DFT results

We ran r2SCAN on HSE06 geometries on Cl on C's site next to vanadium (V, which isn't a vacancy) on Si's site in 4H-SiC (P63mc) (4H polytype, charge 0, spin 1, on the quasi-cubic site of C and the quasi-cubic site of Si, about Cs symmetry, nucleus: C with 4 Si at 1.87 to 1.89 Å, 4.04 Å from the atom with the most spin, mean of 4 alike) (remark: in a test radical the isotropic part was over 25% off the all-electron value) and found that its isotropic ¹³C hyperfine coupling a is 3.87 MHz and its axial ¹³C hyperfine coupling b (A∥ = a + 2b) is 0.50 MHz.

We ran r2SCAN on HSE06 geometries on Be on C's site in C (Fd-3m) (charge -1, spin 1/2, about C3v symmetry, nucleus: C with 4 C at 1.50 to 1.55 Å, 1.5 Å from the atom with the most spin, mean of 3 alike) (remark: in a test radical the isotropic part was over 25% off the all-electron value) and found that its isotropic ¹³C hyperfine coupling a is -9.83 MHz and its axial ¹³C hyperfine coupling b (A∥ = a + 2b) is 2.33 MHz.